Simulation summary

formula; space group; functional; result
Cs2TcBr6; Fm-3m; r2SCAN+rVV10; largest sphere-integrated spin magnetic moment 2.21 Bohr magnetons
Cr3Rh4Si; I4/mmm; r2SCAN; largest sphere-integrated spin magnetic moment 2.93 Bohr magnetons
Ta2FeB2; P4/mbm; r2SCAN; "largest sphere-integrated spin magnetic moment 2.19 Bohr magnetons; average spin splitting within 1 eV below the valence band maximum 0.042 eV; avg. spin splitting (CBM to CBM + 1 eV) 0.065 eV; maximum spin polarisation of the current 0.0 %; ΔE (lowest non-altermagnetic order minus lowest altermagnetic order) 20 meV per magnetic atom"
CsNiBr3; P63/mmc; r2SCAN+U+rVV10; "largest sphere-integrated spin magnetic moment 1.63 Bohr magnetons; ΔE (lowest non-altermagnetic order minus lowest altermagnetic order) -1.3 meV per magnetic atom"
Sc4V2O9; P-3c1; r2SCAN+U; "largest sphere-integrated spin magnetic moment 1.52 Bohr magnetons; ΔE (lowest non-altermagnetic order minus lowest altermagnetic order) -2.9 meV per magnetic atom"
Ni2RhS4; P-1; r2SCAN; largest sphere-integrated spin magnetic moment 0.33 Bohr magnetons
LiVSi2O6; C2/c; r2SCAN+U; largest sphere-integrated spin magnetic moment 1.50 Bohr magnetons
Na2ScPuO6; R-3; r2SCAN+U; largest sphere-integrated spin magnetic moment 1.23 Bohr magnetons
K4La3US8; R-3m; r2SCAN+rVV10; largest sphere-integrated spin magnetic moment 2.55 Bohr magnetons
K4Ce3PuSe8; R-3m; r2SCAN+rVV10; largest sphere-integrated spin magnetic moment 4.84 Bohr magnetons
BaCoOsO6; P312; r2SCAN+U; largest sphere-integrated spin magnetic moment 0.42 Bohr magnetons
TiMnCoGa; Pmmm; r2SCAN; largest sphere-integrated spin magnetic moment 2.75 Bohr magnetons
Ba2MnNbO6; I4/mmm; r2SCAN+U; largest sphere-integrated spin magnetic moment 3.34 Bohr magnetons
Mn2Pt3Cu3; Pmmm; r2SCAN; largest sphere-integrated spin magnetic moment 4.03 Bohr magnetons
Fe5O2F8; P21; r2SCAN+U; "largest sphere-integrated spin magnetic moment 3.86 Bohr magnetons; average spin splitting within 1 eV below the valence band maximum 0.003 eV; avg. spin splitting (CBM to CBM + 1 eV) 0.002 eV"
La7RuBr12; R-3; r2SCAN+rVV10; largest sphere-integrated spin magnetic moment 0.25 Bohr magnetons